DFT results

| Compound | Space group | System | Functional | Remark | Result |
|---|---|---|---|---|---|
| LaGdO2 | R-3m | - | r²SCAN | - | bulk modulus K 123 GPa |
| Cu3NiO6 | Cmmm | - | r²SCAN | - | density ρ 5.90 g cm⁻³; formation energy with respect to competing phases 107 meV/atom; cohesive energy per atom 3.97 eV/atom; total density of states (TDOS) at EF 0.19 per eV per atom |
| monoclinic Ag2PbZnTe3S | Cm | - | r2SCAN+rVV10 | - | net magnetization 0.00 μB/atom |
| orthorhombic Mn2FeGe3(221) surface | Cmmm | - | r²SCAN | - | electron work function 4.48 eV |
| CsBF4 | Pnma | - | G0W0 from r2SCAN (with r2SCAN's spin-orbit coupling added) | - | calculated minimum direct band gap (G0W0+SOC) 13.13 eV; lowest direct bandgap relative to the fundamental bandgap (one-shot GW with spin-orbit interaction) 0.03 eV |
| TiTc2Sb | Fm-3m | (100) surface | r²SCAN | - | specific surface energy 2.28 J m⁻² |
| triclinic Sr16Cu7CoO28 | P1 | - | r2SCAN+U | the magnetic order is undecided | maximum on-site magnetic moment 2.12 Bohr magnetons; saturation magnetisation μ_0M_s 0.03 T; E(lowest non-FM order) − E(FM) 0.0 meV per magnetic atom |
| triclinic Hg8Cd15PdSe16S8 | P1 | - | r2SCAN+rVV10 | - | formation enthalpy -0.51 eV/atom |
| orthorhombic ScRh3Ga2(131) surface | Cmmm | - | r²SCAN | - | electron work function 4.52 eV |
| cubic WMo | Fd-3m | Ru as a dilute alloying solute | r²SCAN | - | Ru solution enthalpy 0.66 eV; ruthenium solution energy E_sol at saturation 0.73 eV; relaxation volume of the Ru solute -2.1 Å³; E_bind(Ru–vac) 0.41 eV |
| CaFeO3 | Pnma | (100) surface | r²SCAN | - | r2SCAN-calculated hydrogen adsorption energy ΔE_H -1.78 eV |
| orthorhombic Ca6Pt5(100) surface | Immm | - | r²SCAN | - | electron work function 2.92 eV |
| rhombohedral Cu2TcI6 | R-3 | - | r2SCAN+rVV10 | - | bulk modulus K 20 GPa |
| rhombohedral Mg5SeS4 | R-3m | - | a calculation of effective masses (r2SCAN on HSE06's structure, without spin-orbit coupling) | - | electron density-of-states effective mass 0.75 m_e; hole DOS mass 2.56 m_e; avg. mh* 1.11 m_e; minimum interband spacing to the next-higher band over near-edge electron states 0.74 eV; m*e along the lightest axis 0.35 m_e; m*e along the heaviest axis 0.36 m_e |
| monoclinic MnPtSb6 | C2/m | - | r²SCAN | - | net magnetization 0.00 μB/atom |
| tetragonal BaCu2O2 | I41/amd | - | HSE | - | calculated Eg^dir 2.61 eV; calculated band gap including spin-orbit coupling 2.57 eV |
| Mg9Si5 | P63/m | - | r²SCAN | - | density ρ 2.20 g cm⁻³; formation energy with respect to competing phases 70 meV/atom; cohesive energy per atom 2.89 eV/atom |
| orthorhombic Sr3NiZn2(101) surface | Pnma | - | the study of adsorption in BEEF-vdW (on RPBE's structures) | - | standard deviation of the hydrogen adsorption energy over the BEEF-vdW ensemble 0.17 eV; standard deviation of the sulfur adsorption energy over the BEEF-vdW ensemble 0.31 eV; spread of the difference between the H* and S* binding energies across the BEEF-vdW ensemble 0.19 eV |
| tetragonal CaNi2As2(103) surface | I4/mmm | spin-paired calculation | r2SCAN+rVV10 | - | specific surface energy 0.87 J m⁻² |
| rhombohedral Sc5Zr3N8 | R-3m | - | r²SCAN | - | density ρ 5.45 g cm⁻³; formation energy with respect to competing phases 3 meV/atom; cohesive energy per atom 6.85 eV/atom; total density of states (TDOS) at EF 0.21 per eV per atom |
| cubic Ne63Br | Fm-3m | - | rev-vdW-DF2 | the magnetic order is undecided | maximum on-site magnetic moment 0.88 Bohr magnetons; saturation magnetisation μ_0M_s 0.01 T; magnitude of the spin polarisation of the Fermi-level density of states 100 % |
| B19 VPt | Pmma | - | r²SCAN | - | density ρ 14.25 g cm⁻³; formation energy with respect to competing phases -113 meV/atom; cohesive energy per atom 5.85 eV/atom; total density of states (TDOS) at EF 0.48 per eV per atom |
| hexagonal ZnWN2 | P63/mmc | - | HSE06+D3 | - | calculated band gap 1.04 eV |
| Zr2Ge | I4/mcm | - | r2SCAN+rVV10, quasi-harmonic to first order | - | mean linear thermal expansion coefficient at 300 K from r2SCAN 7.3 10⁻⁶/K; linear thermal expansivity α averaged from 300 K to 1000 K using the r2SCAN meta-GGA 7.7 10⁻⁶/K; r2SCAN-calculated mean Grüneisen constant at 300 K 1.42; r2SCAN thermal pressure coefficient at 300 K 2.81 MPa/K |